Sn₃O₂ (space group R3̄m) was studied in r2SCAN+rVV10, where its D_calc equals 6.43 g cm⁻³, its energy above the convex hull of competing phases equals 268 meV atom⁻¹, its cohesive energy equals 4.12 eV/atom and its DOS(E_F) equals 0.14 per eV per atom.
OsTe2 (space group Pnnm) was studied in r²SCAN, where its D_calc equals 10.61 g cm⁻³, its energy above the convex hull of competing phases equals -146 meV atom⁻¹ and its cohesive energy equals 4.37 eV/atom.
Pd5C3Bi (space group Amm2) was studied in r²SCAN, where its D_calc equals 10.33 g cm⁻³, its energy above the convex hull of competing phases equals 844 meV atom⁻¹, its cohesive energy equals 4.36 eV/atom and its DOS(E_F) equals 0.42 per eV per atom.
Within r2SCAN+rVV10, MoS (space group P63/m) is found to have a D_calc of 5.22 g cm⁻³, an energy above the convex hull of competing phases of 158 meV atom⁻¹, a cohesive energy of 5.13 eV/atom and a DOS(E_F) of 0.45 per eV per atom.
CaCu₂O₂ (space group I4₁/amd) was studied in r²SCAN, where its D_calc equals 5.07 g cm⁻³, its energy above the convex hull of competing phases equals 71 meV atom⁻¹ and its cohesive energy equals 4.65 eV/atom.
ilmenite AgSbO₃ was studied in r²SCAN, where its D_calc equals 6.67 g cm⁻³, its energy above the convex hull of competing phases equals 19 meV atom⁻¹ and its cohesive energy equals 3.92 eV/atom.
Within r2SCAN+U, paramelaconite (Cu₄O₃) is found to have a D_calc of 6.02 g cm⁻³ and an energy above the convex hull of competing phases of 4 meV atom⁻¹. Experiment gives it a density of 6.04 g/cm³ (paramelaconite, tetragonal).
Within r²SCAN, CuGa₃O₃ (space group P6₃/m) (NSP calculation) is found to have a D_calc of 5.78 g cm⁻³, a cohesive energy of 4.01 eV/atom and a DOS(E_F) of 0.096 per eV per atom.
Ba₃BiAs (space group Cmcm) was studied in r2SCAN+rVV10, where its D_calc equals 5.31 g cm⁻³, its energy above the convex hull of competing phases equals 41 meV atom⁻¹ and its cohesive energy equals 3.69 eV/atom.
Bi₃InTe₆ (space group R3m) was studied in r2SCAN+rVV10, where its D_calc equals 7.19 g cm⁻³, its energy above the convex hull of competing phases equals 6 meV atom⁻¹ and its cohesive energy equals 2.83 eV/atom.
Within r²SCAN, PtIn₄ (space group Im3̄m) is found to have a D_calc of 8.60 g cm⁻³, a cohesive energy of 3.24 eV/atom and a DOS(E_F) of 0.479 per eV per atom.
Within r²SCAN, Sc₃AlN₄ (space group P6₃mc) is found to have a D_calc of 3.96 g cm⁻³, an energy above the convex hull of competing phases of 158 meV atom⁻¹ and a cohesive energy of 6.24 eV/atom.
Pt₂TiGe (space group I4/mmm) was studied in r²SCAN, where its D_calc equals 13.93 g cm⁻³, its energy above the convex hull of competing phases equals 208 meV atom⁻¹, its cohesive energy equals 5.64 eV/atom and its DOS(E_F) equals 0.56 per eV per atom.
Within r²SCAN, Mn₄CuGa (space group P4/mmm) is found to have a D_calc of 7.03 g cm⁻³, an energy above the convex hull of competing phases of 17 meV atom⁻¹, a cohesive energy of 3.42 eV/atom and a DOS(E_F) of 0.25 per eV per atom.
alpha-Fe₂O₃ (space group R3̄c) was studied in r²SCAN, where its D_calc equals 5.32 g cm⁻³, its energy above the convex hull of competing phases equals -80 meV atom⁻¹ and its cohesive energy equals 5.26 eV/atom. Measurements on it find a density of 5.24 g/cm³ (hexagonal) and a cohesive energy of 4.98 eV per atom.
InVO₄ (space group P1̄) was studied in r²SCAN, where its D_calc equals 5.70 g cm⁻³ and its cohesive energy equals 5.28 eV/atom. Experiment gives InVO4 (phase not stated) a density of 4.61 g/cm³ (crystalline phase).